Computed values

According to PBE, Fe$_7$Nb$_5$Ta [R3m, No. 160] has a density of states within about 0.4 eV of the Fermi energy of 1.102 states/eV per atom, a near-E$_F$ spin polarization of -5.45 % and a largest single-site spin moment (m$_{max}$) of 1.414 Bohr magnetons. According to LAK, a Ge substitutional on Sb in CuSrSb [P6$_3$/mmc, No. 194] (1 in 8) has a density of states within about 0.4 eV of the Fermi energy of 0.122 states/eV per atom. According to r2SCAN, a neutral P interstitial in In4PAs2Sb [Cmmm] (32-atom cell) has a density of states within about 0.4 eV of the Fermi energy of 0.358 states/eV per atom. According to PBEsol, a neutral vacant Nb site in Nb$_2$CSn MAX phase (32-atom cell) has a density of states within about 0.4 eV of the Fermi energy of 0.516 states/eV per atom. According to PBEsol, TaRuBa$_2$O$_6$ [P4/mmm, No. 123] has a density of states within about 0.4 eV of the Fermi energy of 0.307 states/eV per atom, a near-E$_F$ spin polarization of -19.36 % and a largest single-site spin moment (m$_{max}$) of 0.701 Bohr magnetons. According to r2SCAN, a B substitutional on Si (site 3 of 3) in Si$_3$C [Imm2, No. 44] (1 in 24) has a density of states within about 0.4 eV of the Fermi energy of 0.094 states/eV per atom. At the vdW-DF-C09 level, a neutral vacant Ge site in PbGe [F$\bar{4}$3m, No. 216] (32-atom cell) shows a density of states within about 0.4 eV of the Fermi energy of 0.366 states/eV per atom. According to PBEsol, an Ag substitutional on Pt in Cu3Au-type Pt$_3$Ti (1 in 24) (remark: doubtful) has a density of states within about 0.4 eV of the Fermi energy of 0.574 states/eV per atom. At the PBEsol level, a Mn substitutional on Cu (site 1 of 4) in Cu$_9$NiPt$_2$ [P4/mmm, No. 123] (11.1% Mn) shows a density of states within about 0.4 eV of the Fermi energy of 0.421 states/eV per atom, a near-E$_F$ spin polarization of 2.49 %, a total spin magnetic moment of the cell of 4.123 Bohr magnetons and a largest single-site spin moment (m$_{max}$) of 3.340 Bohr magnetons. At the SCAN level, the neutral Hg self-interstitial in HgBa [Pm$\bar{3}$m, No. 221] (32-atom cell) shows a density of states within about 0.4 eV of the Fermi energy of 0.693 states/eV per atom. According to PBEsol, an Al substitutional on Si in Si$_4$GeC$_3$ [P$\bar{4}$3m, No. 215] (1 in 16) has a density of states within about 0.4 eV of the Fermi energy of 0.192 states/eV per atom. According to PBE, P substituting for S (4-fold site) in Co9S8 [I4/mmm] (1 in 16) has a density of states within about 0.4 eV of the Fermi energy of 0.454 states/eV per atom. According to PBE, a neutral Os vacancy defect (Vac$_{Os}$) in filled skutterudite EuOs$_4$Sb$_{12}$ (34-atom cell) (remark: doubtful) has a density of states within about 0.4 eV of the Fermi energy of 0.473 states/eV per atom and a near-E$_F$ spin polarization of 32.48 %. According to r2SCAN, a neutral vacant Nb site in C15 Cr$_2$Nb [Fd$\bar{3}$m, No. 227] (24-atom cell) (remark: doubtful) has a density of states within about 0.4 eV of the Fermi energy of 0.827 states/eV per atom. According to PW91, In$_2$Au$_2$CuAg$_3$ [Pmm2, No. 25] has a density of states within about 0.4 eV of the Fermi energy of 0.270 states/eV per atom. According to LDA, a neutral vacant Fe site in FeLaSi [P4/nmm, No. 129] (24-atom cell) has a density of states within about 0.4 eV of the Fermi energy of 0.921 states/eV per atom.